Formula, Case, Theory, Remark, Total energy difference with respect to the polar Pca2_1 polymorph [meV per formula unit]
tetragonal (P42/nmc) ZrO2 with Sc on 6.25% of the cation sites and Nb on 6.25% of the cation sites, "stress-free, one quasi-random Zr28Sc2Nb2O64 cell", r²SCAN+rVV10, this method missed its lab check, 27.5
"non-polar orthorhombic (Pbcn) HfO2 with Zr on 75% of the cation sites, with the dopants filling adjacent cation planes in turn, normal to the polar phase's a axis", "stress-free, Zr24Hf8O64 cell", r²SCAN+rVV10, not checked against measurements, 99.8